First-principles data

Q: What does r2SCAN+rVV10 give for a free-standing ZrO2 slab (parent phase: antipolar orthorhombic Pbca, orientation: (100), cation layers: 6) (planes indexed using lattice constants 10.1, 5.3, 5.1 Å, after adsorption of 1 HF on each face of the 27 Å² cell) (remark: not checked against measurements; the bare film is only metastable)?
A: The ΔE per adsorbed HF with respect to the clean film (negative when adsorption is favored) is -2.410 eV.

Q: What does one-shot HSE06 on r2SCAN+rVV10 orbitals and geometries give for a freestanding (100)-oriented Hf0.5Zr0.5O2 thin film 6 cation layers thick, cut from the ferroelectric orthorhombic Pca2_1 phase ([001] polar axis, layer-by-layer Hf/Zr ordering, peroxide-type O adsorption on both faces (1 added O per face per 26 Å²)) (remark: not checked against measurements; the bare film is only metastable)?
A: The ΔE per O added as peroxide (from bare film + O2, ΔE < 0 favourable) is 0.254 eV and the ionisation potential shift relative to the clean slab (measured from the bulk valence band maximum, averaged over the two faces) is -0.15 eV.

Q: What does r2SCAN on r2SCAN+rVV10 geometries give for a free-standing (011) film of 8 cation layers cut from polar orthorhombic (Pca21) HfO2 (polar axis c, 1×2 cell, with 1 × (F⁻ added on the positive face and O replaced by F on the negative face) per 74 Å² cell) (remark: not checked against measurements; includes the effect of the field from its faces' net charge; the bare film is only metastable)?
A: The energy of reaction of HF with the clean slab to give surface charges and H2O, per charge pair (negative if downhill) is -4.725 eV.